Simulation summary

With PBEsol + dilute-defect thermodynamics with r2SCAN vibrations, we obtain for a Mo interstitial in Al$_{8}$Mo$_{3}$ (C2/m, #12) (lowest-energy non-dumbbell interstitial found, in an open site, β = 101°) (remark: not checked against measurements) a lg c$_{d}$ at thermal equilibrium, 400 °C, stoichiometric material, c$_{d}$ per lattice site of -38.2, a log₁₀ of the thermal-equilibrium defect concentration per lattice site at 400 °C for an 0.2 at.% Al excess of -45.3 and a log₁₀ of the thermal-equilibrium defect concentration per lattice site at 400 °C for an 0.2 at.% Mo excess of -31.5.

With r2SCAN + dilute-defect thermodynamics with r2SCAN vibrations, we obtain for Si vacancy in RhSi (P213) (remark: this method missed its lab check on diffusion in compounds) a lg c$_{d}$ at thermal equilibrium, 400 °C, stoichiometric material, c$_{d}$ per lattice site of -7.9, a log₁₀ of the thermal-equilibrium defect concentration per lattice site at 400 °C for an 0.2 at.% Rh excess of -2.5 and a log₁₀ of the thermal-equilibrium defect concentration per lattice site at 400 °C for an 0.2 at.% Si excess of -13.3.

Calculations on Ni on Al's site in Al3Ni (Pnma) (site of multiplicity 4 and symmetry .m.) with RPBE + dilute-defect thermodynamics with r2SCAN vibrations (remark: not checked against measurements) yield a lg c$_{d}$ at thermal equilibrium, 400 °C, stoichiometric material, c$_{d}$ per lattice site of -9.4, a log₁₀ of the thermal-equilibrium defect concentration per lattice site at 400 °C for an 0.2 at.% Al excess of -14.8 and a log₁₀ of the thermal-equilibrium defect concentration per lattice site at 400 °C for an 0.2 at.% Ni excess of -5.4.

With PBEsol + dilute-defect thermodynamics with r2SCAN vibrations, we obtain for a Si-site vacancy in Hf$_{2}$Si (I4/mcm, #140) (remark: the same calculation in r2SCAN missed its lab check on diffusion in compounds) a lg c$_{d}$ at thermal equilibrium, 400 °C, stoichiometric material, c$_{d}$ per lattice site of -18.4, a log₁₀ of the thermal-equilibrium defect concentration per lattice site at 400 °C for an 0.2 at.% Hf excess of -4.7 and a log₁₀ of the thermal-equilibrium defect concentration per lattice site at 400 °C for an 0.2 at.% Si excess of -29.0.

With PBEsol + dilute-defect thermodynamics with r2SCAN vibrations, we obtain for Lu on Si's site in LuSi (Cmcm) (remark: not checked against measurements) a lg c$_{d}$ at thermal equilibrium, 400 °C, stoichiometric material, c$_{d}$ per lattice site of -32.2, a log₁₀ of the thermal-equilibrium defect concentration per lattice site at 400 °C for an 0.2 at.% Lu excess of -4.5 and a log₁₀ of the thermal-equilibrium defect concentration per lattice site at 400 °C for an 0.2 at.% Si excess of -46.8.

With RPBE + dilute-defect thermodynamics with r2SCAN vibrations, we obtain for Ti vacancy in Al3Ti (I4/mmm) (D022 structure) (remark: the same calculation in r2SCAN missed its lab check on diffusion in compounds) a lg c$_{d}$ at thermal equilibrium, 400 °C, stoichiometric material, c$_{d}$ per lattice site of -9.6, a log₁₀ of the thermal-equilibrium defect concentration per lattice site at 400 °C for an 0.2 at.% Al excess of -4.9 and a log₁₀ of the thermal-equilibrium defect concentration per lattice site at 400 °C for an 0.2 at.% Ti excess of -14.2.

With RPBE + dilute-defect thermodynamics with r2SCAN vibrations, we obtain for an Al interstitial in ScAl (Pm$\bar{3}$m, #221) (two Al atoms sharing one Al site, pair axis roughly ∥ ⟨-111⟩) (remark: not checked against measurements) a lg c$_{d}$ at thermal equilibrium, 400 °C, stoichiometric material, c$_{d}$ per lattice site of -19.4, a log₁₀ of the thermal-equilibrium defect concentration per lattice site at 400 °C for an 0.2 at.% Al excess of -17.9 and a log₁₀ of the thermal-equilibrium defect concentration per lattice site at 400 °C for an 0.2 at.% Sc excess of -20.6.

Calculations on interstitial Ca in CaSi (Cmcm) (in an open site, not as a dumbbell, lowest such form found) with PBEsol + dilute-defect thermodynamics with r2SCAN vibrations (remark: not checked against measurements) yield a lg c$_{d}$ at thermal equilibrium, 400 °C, stoichiometric material, c$_{d}$ per lattice site of -25.3, a log₁₀ of the thermal-equilibrium defect concentration per lattice site at 400 °C for an 0.2 at.% Ca excess of -16.4 and a log₁₀ of the thermal-equilibrium defect concentration per lattice site at 400 °C for an 0.2 at.% Si excess of -30.4.

Calculations on an Al interstitial in Re$_{2}$Al (I4/mmm, #139) (interstitial void site, not a split interstitial, lowest-energy configuration found) with RPBE + dilute-defect thermodynamics with r2SCAN vibrations (remark: not checked against measurements) yield a lg c$_{d}$ at thermal equilibrium, 400 °C, stoichiometric material, c$_{d}$ per lattice site of -49.8, a log₁₀ of the thermal-equilibrium defect concentration per lattice site at 400 °C for an 0.2 at.% Al excess of -45.2 and a log₁₀ of the thermal-equilibrium defect concentration per lattice site at 400 °C for an 0.2 at.% Re excess of -54.3.

Calculations on Hf substituting for Al and paired with an Al self-interstitial in Al$_{3}$Hf (I4/mmm, #139) (energetically most favorable configuration among those sampled, TiAl3 prototype, Strukturbericht D0_22) with PBEsol + dilute-defect thermodynamics with r2SCAN vibrations (remark: not checked against measurements) yield a lg c$_{d}$ at thermal equilibrium, 400 °C, stoichiometric material, c$_{d}$ per lattice site of -16.0, a log₁₀ of the thermal-equilibrium defect concentration per lattice site at 400 °C for an 0.2 at.% Al excess of -23.6 and a log₁₀ of the thermal-equilibrium defect concentration per lattice site at 400 °C for an 0.2 at.% Hf excess of -11.4.

With r2SCAN + dilute-defect thermodynamics with r2SCAN vibrations, we obtain for interstitial Al in Al3Ta (I4/mmm) (Al-Al dumbbell on Al's site, oriented about ⟨001⟩, D022 structure) (remark: not checked against measurements) a lg c$_{d}$ at thermal equilibrium, 400 °C, stoichiometric material, c$_{d}$ per lattice site of -29.0, a log₁₀ of the thermal-equilibrium defect concentration per lattice site at 400 °C for an 0.2 at.% Al excess of -26.5 and a log₁₀ of the thermal-equilibrium defect concentration per lattice site at 400 °C for an 0.2 at.% Ta excess of -30.9.

Calculations on a Ru interstitial in Ru$_{2}$Al$_{3}$ (I4/mmm, #139) (interstitial void site, not a split interstitial, lowest-energy configuration found) with RPBE + dilute-defect thermodynamics with r2SCAN vibrations (remark: not checked against measurements; uses lower magnetic states in which it wasn't relaxed) yield a lg c$_{d}$ at thermal equilibrium, 400 °C, stoichiometric material, c$_{d}$ per lattice site of -39.7, a log₁₀ of the thermal-equilibrium defect concentration per lattice site at 400 °C for an 0.2 at.% Al excess of -46.3 and a log₁₀ of the thermal-equilibrium defect concentration per lattice site at 400 °C for an 0.2 at.% Ru excess of -33.2.

Calculations on a Si-site vacancy in Pd$_{2}$Si (P$\bar{6}$2m, #189) (Wyckoff site with 1 equivalent positions per conventional cell, point symmetry -62m) with PBEsol + dilute-defect thermodynamics with r2SCAN vibrations (remark: the same calculation in r2SCAN missed its lab check on diffusion in compounds; the vibrations may not be converged with the k-points; the crystal distorts easily, so it may depend on the cell; may be far off, as the crystal is nearly unstable) yield a lg c$_{d}$ at thermal equilibrium, 400 °C, stoichiometric material, c$_{d}$ per lattice site of -14.2, a log₁₀ of the thermal-equilibrium defect concentration per lattice site at 400 °C for an 0.2 at.% Pd excess of -6.9 and a log₁₀ of the thermal-equilibrium defect concentration per lattice site at 400 °C for an 0.2 at.% Si excess of -21.7.

Calculations on Al substituting for Ni and paired with an Ni self-interstitial in Ni$_{5}$Al$_{3}$ (Cmmm, #65) (most stable such configuration identified, in the a < b setting) with r2SCAN + dilute-defect thermodynamics with r2SCAN vibrations (remark: not checked against measurements) yield a lg c$_{d}$ at thermal equilibrium, 400 °C, stoichiometric material, c$_{d}$ per lattice site of -27.5, a log₁₀ of the thermal-equilibrium defect concentration per lattice site at 400 °C for an 0.2 at.% Al excess of -26.7 and a log₁₀ of the thermal-equilibrium defect concentration per lattice site at 400 °C for an 0.2 at.% Ni excess of -28.3.

With RPBE + dilute-defect thermodynamics with r2SCAN vibrations, we obtain for Al vacancy in Al3V (I4/mmm) (site of multiplicity 2 and symmetry 4/mmm, D022 structure) (remark: the same calculation in r2SCAN missed its lab check on diffusion in compounds) a lg c$_{d}$ at thermal equilibrium, 400 °C, stoichiometric material, c$_{d}$ per lattice site of -11.8, a log₁₀ of the thermal-equilibrium defect concentration per lattice site at 400 °C for an 0.2 at.% Al excess of -13.7 and a log₁₀ of the thermal-equilibrium defect concentration per lattice site at 400 °C for an 0.2 at.% V excess of -10.4.

With PBEsol + dilute-defect thermodynamics with r2SCAN vibrations, we obtain for an Al-on-Li antisite defect in Al$_{3}$Li (Pm$\bar{3}$m, #221) (remark: not checked against measurements) a lg c$_{d}$ at thermal equilibrium, 400 °C, stoichiometric material, c$_{d}$ per lattice site of -2.1, a log₁₀ of the thermal-equilibrium defect concentration per lattice site at 400 °C for an 0.2 at.% Al excess of -2.0 and a log₁₀ of the thermal-equilibrium defect concentration per lattice site at 400 °C for an 0.2 at.% Li excess of -2.1.

Calculations on a Pt-site vacancy in PtAl (P2$_{1}$3, #198) with PBEsol + dilute-defect thermodynamics with r2SCAN vibrations (remark: the same calculation in r2SCAN missed its lab check on diffusion in compounds) yield a lg c$_{d}$ at thermal equilibrium, 400 °C, stoichiometric material, c$_{d}$ per lattice site of -11.0, a log₁₀ of the thermal-equilibrium defect concentration per lattice site at 400 °C for an 0.2 at.% Al excess of -4.8 and a log₁₀ of the thermal-equilibrium defect concentration per lattice site at 400 °C for an 0.2 at.% Pt excess of -15.3.

Calculations on interstitial Al in Al6Re (Cmcm) (Al-Al dumbbell on Al's site, oriented about ⟨1-12⟩) with RPBE + dilute-defect thermodynamics with r2SCAN vibrations (remark: not checked against measurements) yield a lg c$_{d}$ at thermal equilibrium, 400 °C, stoichiometric material, c$_{d}$ per lattice site of -10.5, a log₁₀ of the thermal-equilibrium defect concentration per lattice site at 400 °C for an 0.2 at.% Al excess of -9.5 and a log₁₀ of the thermal-equilibrium defect concentration per lattice site at 400 °C for an 0.2 at.% Re excess of -11.9.

Calculations on a Ta interstitial in TaSi$_{2}$ (P6$_{2}$22, #180) (near-⟨1-22⟩ Ta-Si split interstitial on the Si site) with r2SCAN + dilute-defect thermodynamics with r2SCAN vibrations (remark: not checked against measurements) yield a lg c$_{d}$ at thermal equilibrium, 400 °C, stoichiometric material, c$_{d}$ per lattice site of -48.7, a log₁₀ of the thermal-equilibrium defect concentration per lattice site at 400 °C for an 0.2 at.% Si excess of -61.0 and a log₁₀ of the thermal-equilibrium defect concentration per lattice site at 400 °C for an 0.2 at.% Ta excess of -34.7.

Calculations on an Y-site vacancy in Al$_{3}$Y (P6$_{3}$/mmc, #194) with PBEsol + dilute-defect thermodynamics with r2SCAN vibrations (remark: the same calculation in r2SCAN missed its lab check on diffusion in compounds) yield a lg c$_{d}$ at thermal equilibrium, 400 °C, stoichiometric material, c$_{d}$ per lattice site of -14.4, a log₁₀ of the thermal-equilibrium defect concentration per lattice site at 400 °C for an 0.2 at.% Al excess of -7.7 and a log₁₀ of the thermal-equilibrium defect concentration per lattice site at 400 °C for an 0.2 at.% Y excess of -24.4.

Calculations on a Si-site vacancy in YSi (Cmcm, #63) with PBEsol + dilute-defect thermodynamics with r2SCAN vibrations (remark: the same calculation in r2SCAN missed its lab check on diffusion in compounds) yield a lg c$_{d}$ at thermal equilibrium, 400 °C, stoichiometric material, c$_{d}$ per lattice site of -16.4, a log₁₀ of the thermal-equilibrium defect concentration per lattice site at 400 °C for an 0.2 at.% Si excess of -23.6 and a log₁₀ of the thermal-equilibrium defect concentration per lattice site at 400 °C for an 0.2 at.% Y excess of -2.4.

Calculations on a Hf interstitial in HfSi (Pnma, #62) (Hf-Hf split interstitial on the Hf site, lowest-energy configuration found) with r2SCAN + dilute-defect thermodynamics with r2SCAN vibrations (remark: not checked against measurements) yield a lg c$_{d}$ at thermal equilibrium, 400 °C, stoichiometric material, c$_{d}$ per lattice site of -66.3, a log₁₀ of the thermal-equilibrium defect concentration per lattice site at 400 °C for an 0.2 at.% Hf excess of -52.3 and a log₁₀ of the thermal-equilibrium defect concentration per lattice site at 400 °C for an 0.2 at.% Si excess of -76.8.

Calculations on an Au interstitial in AuAl$_{2}$ (Fm$\bar{3}$m, #225) (interstitial void site, not a split interstitial, lowest-energy configuration found) with r2SCAN + dilute-defect thermodynamics with r2SCAN vibrations (remark: not checked against measurements) yield a lg c$_{d}$ at thermal equilibrium, 400 °C, stoichiometric material, c$_{d}$ per lattice site of -11.6, a log₁₀ of the thermal-equilibrium defect concentration per lattice site at 400 °C for an 0.2 at.% Al excess of -16.5 and a log₁₀ of the thermal-equilibrium defect concentration per lattice site at 400 °C for an 0.2 at.% Au excess of -6.6.

Calculations on an Al-on-Cu antisite defect in CuAl (C2/m, #12) (Wyckoff multiplicity 2, site symmetry 2/m, β = 125°) with r2SCAN + dilute-defect thermodynamics with r2SCAN vibrations (remark: not checked against measurements) yield a lg c$_{d}$ at thermal equilibrium, 400 °C, stoichiometric material, c$_{d}$ per lattice site of -4.1, a log₁₀ of the thermal-equilibrium defect concentration per lattice site at 400 °C for an 0.2 at.% Al excess of -2.9 and a log₁₀ of the thermal-equilibrium defect concentration per lattice site at 400 °C for an 0.2 at.% Cu excess of -5.2.

Calculations on a Mo-on-Al antisite defect in Al$_{5}$Mo (R$\bar{3}$c, #167) (multiplicity-18 lattice site with local symmetry .2) with RPBE + dilute-defect thermodynamics with r2SCAN vibrations (remark: not checked against measurements) yield a lg c$_{d}$ at thermal equilibrium, 400 °C, stoichiometric material, c$_{d}$ per lattice site of -14.7, a log₁₀ of the thermal-equilibrium defect concentration per lattice site at 400 °C for an 0.2 at.% Al excess of -18.2 and a log₁₀ of the thermal-equilibrium defect concentration per lattice site at 400 °C for an 0.2 at.% Mo excess of -2.9.

With PBEsol + dilute-defect thermodynamics with r2SCAN vibrations, we obtain for a monovacancy in Rh (Fm$\bar{3}$m, #225) (remark: the same calculation in r2SCAN missed its lab check on diffusion in compounds, but not in pure metals) a base-10 logarithm of the equilibrium number of defects per lattice site at 400 °C of -14.4.

With PBEsol + dilute-defect thermodynamics with r2SCAN vibrations, we obtain for a Co-site vacancy in CoSi (P2$_{1}$3, #198) (remark: the same calculation in r2SCAN missed its lab check on diffusion in compounds; the vibrations' electronic state is unsure) a lg c$_{d}$ at thermal equilibrium, 400 °C, stoichiometric material, c$_{d}$ per lattice site of -9.5, a log₁₀ of the thermal-equilibrium defect concentration per lattice site at 400 °C for an 0.2 at.% Co excess of -13.1 and a log₁₀ of the thermal-equilibrium defect concentration per lattice site at 400 °C for an 0.2 at.% Si excess of -2.4.

With PBEsol + dilute-defect thermodynamics with r2SCAN vibrations, we obtain for interstitial Si in ZrSi2 (Cmcm) (in an open site, not as a dumbbell, lowest such form found) (remark: not checked against measurements) a lg c$_{d}$ at thermal equilibrium, 400 °C, stoichiometric material, c$_{d}$ per lattice site of -20.2, a log₁₀ of the thermal-equilibrium defect concentration per lattice site at 400 °C for an 0.2 at.% Si excess of -17.0 and a log₁₀ of the thermal-equilibrium defect concentration per lattice site at 400 °C for an 0.2 at.% Zr excess of -27.1.

Calculations on a Ca interstitial in CaSi$_{2}$ (R$\bar{3}$m, #166) (interstitial void site, not a split interstitial, lowest-energy configuration found) with r2SCAN + dilute-defect thermodynamics with r2SCAN vibrations (remark: not checked against measurements) yield a lg c$_{d}$ at thermal equilibrium, 400 °C, stoichiometric material, c$_{d}$ per lattice site of -28.8, a log₁₀ of the thermal-equilibrium defect concentration per lattice site at 400 °C for an 0.2 at.% Ca excess of -19.9 and a log₁₀ of the thermal-equilibrium defect concentration per lattice site at 400 °C for an 0.2 at.% Si excess of -33.2.

With PBEsol + dilute-defect thermodynamics with r2SCAN vibrations, we obtain for interstitial Ti in TiSi2 (Fddd) (Ti-Si dumbbell on Si's site, lowest such form found, with a the shortest axis and c the longest) (remark: not checked against measurements) a lg c$_{d}$ at thermal equilibrium, 400 °C, stoichiometric material, c$_{d}$ per lattice site of -28.6, a log₁₀ of the thermal-equilibrium defect concentration per lattice site at 400 °C for an 0.2 at.% Si excess of -38.9 and a log₁₀ of the thermal-equilibrium defect concentration per lattice site at 400 °C for an 0.2 at.% Ti excess of -18.8.

With PBEsol + dilute-defect thermodynamics with r2SCAN vibrations, we obtain for Al vacancy in Os2Al3 (I4/mmm) (site of multiplicity 2 and symmetry 4/mmm) (remark: the same calculation in r2SCAN missed its lab check on diffusion in compounds; uses lower magnetic states in which it wasn't relaxed) a lg c$_{d}$ at thermal equilibrium, 400 °C, stoichiometric material, c$_{d}$ per lattice site of -28.0, a log₁₀ of the thermal-equilibrium defect concentration per lattice site at 400 °C for an 0.2 at.% Al excess of -31.4 and a log₁₀ of the thermal-equilibrium defect concentration per lattice site at 400 °C for an 0.2 at.% Os excess of -24.7.

With PBEsol + dilute-defect thermodynamics with r2SCAN vibrations, we obtain for a Si-on-Nb antisite defect in NbSi$_{2}$ (P6$_{2}$22, #180) (remark: not checked against measurements) a lg c$_{d}$ at thermal equilibrium, 400 °C, stoichiometric material, c$_{d}$ per lattice site of -22.5, a log₁₀ of the thermal-equilibrium defect concentration per lattice site at 400 °C for an 0.2 at.% Nb excess of -43.1 and a log₁₀ of the thermal-equilibrium defect concentration per lattice site at 400 °C for an 0.2 at.% Si excess of -2.7.